Within r²SCAN+rVV10, GeNiPd (space group P4/nmm) (uniaxial [001] strain of +0.5%) is found to have a density of states within about 0.2 eV of the Fermi energy of 0.161 states/eV per atom, an elastic strain energy of 0.238 meV atom⁻¹ and a uniaxial stress (+ tensile, − compressive) of 1.078 GPa. H2HfTe (space group R3m) was studied in PBEsol (remark: doubtful: the gap is so narrow that the bands may be inverted), where its conduction-band effective mass equals 0.26 m_e. Cs2Al2P2S (space group C2/m) (+2% biaxial strain in the (001) plane, other dimensions held) was studied in HSE06, where its mean nearest-neighbor separation equals 2.652 Å, its minimum first-shell coordination distance d_min of Cs equals 3.389 Å and its d_max from Cs to its first coordination shell equals 3.389 Å. AlCd2O2P (space group Cmc2_1) was studied in r²SCAN+D3(BJ), where its formation enthalpy equals -1.30 eV/atom. Within PBEsol, IrMoO6Ru (space group P3m1) ((0001)-plane biaxial strain: +0.5%) is found to have a lowest zone-center optical phonon frequency (negative if imaginary) of 146.4 cm-1. TiPtAl (space group P63/mmc) was studied in SevenNet-0 (machine-learned potential), where its volume per atom equals 15.5 A^3/atom. Ba2LuO3Cl (space group P4/nmm) was studied in r2SCAN, where its D_calc equals 6.364 g/cm3, its mean nearest-neighbor separation equals 2.414 Å, its a-axis length equals 4.330 Å, its cell parameter along the c axis equals 14.84 Å and its mean bond length between the Lu site and its 5 nearest neighbours equals 2.169 Å. Within r2SCAN, Au3Pd2 (space group I4/mmm) is found to have a D_calc of 16.26 g/cm3, a mean nearest-neighbor separation of 2.824 Å, an a-axis length of 2.866 Å, a cell parameter along the c axis of 19.98 Å and a mean bond length between the Pd site and its 12 nearest neighbours of 2.840 Å.